Simulation summary

- second transition state in the aqueous cleavage of the Zr-N bond of Zr(OH)3-NH2 (a cluster model of the oxidised surface of a nitride of Zr) by HF, 3 further explicit waters, etchant at 1 mol/L, a path on which the metal first binds the new group; at this point: Zr-N breaks: B3LYP-D4/C-PCM r(Zr–N_leaving) 3.143 Å, unsigned wavenumber of the imaginary mode 86 cm^-1
- the reactant complex of the gas-phase reaction Zr(N(CH3)2)4 + Si(NH2)4 → Zr(NHSi(NH2)3)(N(CH3)2)3 + HN(CH3)2, singlet; second reactant: a molecular model of an amino group; surface modeled: silicon nitride: ωB97X-D3(BJ) r(Zr–N) of the scissile bond 2.34 Å, Mayer bond order (MBO) of the Zr–N bond cleaved during the reaction 0.40, r(H–N) of the scissile bond 1.01 Å, Mayer bond order (MBO) of the H–N bond cleaved during the reaction 0.92, Zr-N internuclear distance for the bond formed in going from reactants to products 2.43 Å, Zr–N Mayer BO (bond made in the reaction) 0.38
- gaseous Zr(NCO)4⁻, doublet, anion of: tetrakis(isocyanato)zirconium: ωB97X-D3(BJ) zirconium–nitrogen distance (centre to ligand) 2.122 Å, smallest N–Zr–N valence angle 100 degrees, ∠(N–Zr–N)_max 131 degrees